First-principles data

r2SCAN+SOC run on CaAl2Ge2O8 (space group P-3), electron carriers finished: Seebeck coefficient S at T = 900 K and doping concentration 1e+18 cm⁻³ = -534 uV/K, Seebeck coefficient S at T = 900 K and doping concentration 1e+19 cm⁻³ = -337 uV/K, Seebeck coefficient S at T = 900 K and doping concentration 1e+20 cm⁻³ = -156 uV/K
r2SCAN+SOC run on cotunnite-type CaH2 (space group Pnma), electrons finished: Seebeck coefficient S at T = 900 K and doping concentration 1e+18 cm⁻³ = -727 uV/K, Seebeck coefficient S at T = 900 K and doping concentration 1e+19 cm⁻³ = -529 uV/K, Seebeck coefficient S at T = 900 K and doping concentration 1e+20 cm⁻³ = -332 uV/K, Seebeck coefficient S at T = 900 K and doping concentration 1e+21 cm⁻³ = -152 uV/K
HSE06+SOC run on MgAl2Te2Se2 (space group C2), p-type carriers finished: Seebeck coefficient S at T = 900 K and doping concentration 1e+18 cm⁻³ = 727 uV/K, Seebeck coefficient S at T = 900 K and doping concentration 1e+19 cm⁻³ = 529 uV/K, Seebeck coefficient S at T = 900 K and doping concentration 1e+20 cm⁻³ = 333 uV/K, Seebeck coefficient S at T = 900 K and doping concentration 1e+21 cm⁻³ = 142 uV/K
r2SCAN+SOC run on Sb4O5Br2 (space group P2_1/c), electron carriers finished: Seebeck coefficient S at T = 900 K and doping concentration 1e+18 cm⁻³ = -673 uV/K, Seebeck coefficient S at T = 900 K and doping concentration 1e+19 cm⁻³ = -476 uV/K, Seebeck coefficient S at T = 900 K and doping concentration 1e+20 cm⁻³ = -285 uV/K, Seebeck coefficient S at T = 900 K and doping concentration 1e+21 cm⁻³ = -127 uV/K
HSE06+SOC run on SrCa3S4 (space group Cmmm), p-type carriers finished: Seebeck coefficient S at T = 900 K and doping concentration 1e+18 cm⁻³ = 706 uV/K, Seebeck coefficient S at T = 900 K and doping concentration 1e+19 cm⁻³ = 508 uV/K, Seebeck coefficient S at T = 900 K and doping concentration 1e+20 cm⁻³ = 315 uV/K, Seebeck coefficient S at T = 900 K and doping concentration 1e+21 cm⁻³ = 145 uV/K
HSE06+SOC run on TlHP2O7 (space group P21/c), electrons finished: Seebeck coefficient S at T = 900 K and doping concentration 1e+18 cm⁻³ = -561 uV/K, Seebeck coefficient S at T = 900 K and doping concentration 1e+19 cm⁻³ = -364 uV/K, Seebeck coefficient S at T = 900 K and doping concentration 1e+20 cm⁻³ = -179 uV/K
HSE06+SOC run on BaCaMgSb2 (space group Cmc2_1), electron carriers finished: Seebeck coefficient S at T = 900 K and doping concentration 1e+18 cm⁻³ = -340 uV/K, Seebeck coefficient S at T = 900 K and doping concentration 1e+19 cm⁻³ = -326 uV/K, Seebeck coefficient S at T = 900 K and doping concentration 1e+20 cm⁻³ = -154 uV/K
r2SCAN+SOC run on Hf2Ni2GaBi (space group I-42d), electrons (remark: The undoped crystal's own electrons and holes change the coefficient by 10 μV/K or more up to 10¹⁹ per cm³ at 600 K and up to 10²⁰ at 900 K, and the second set's often at heavier doping and lower temperature too. Those values hang on the gap, and on giving electrons and holes the same relaxation time. HSE06 gives these bands a gap of 0.42 eV) finished: Seebeck coefficient S at T = 900 K and doping concentration 1e+18 cm⁻³ = -108 uV/K, Seebeck coefficient S at T = 900 K and doping concentration 1e+19 cm⁻³ = -193 uV/K, Seebeck coefficient S at T = 900 K and doping concentration 1e+20 cm⁻³ = -284 uV/K, Seebeck coefficient S at T = 900 K and doping concentration 1e+21 cm⁻³ = -128 uV/K